Simulation summary

Within LAK on r2SCAN geometries, a Zn atom (bonded to 4 O; 1.78 Å from the defect) at an O vacancy (charge 0; the missing O was bonded to 1 In, 1 Ga and 1 Zn; nearest metals Ga at 1.5 Å, Zn at 1.8 Å, In at 1.8 Å, In at 3.4 Å and Zn at 3.4 Å) in amorphous InGaZnO4 (cooled at 3 K/ps) (remark: such values missed their lab check; a learned potential made the glass) is found to have a ⁶⁷Zn quadrupolar coupling constant C_Q of -13.3 MHz.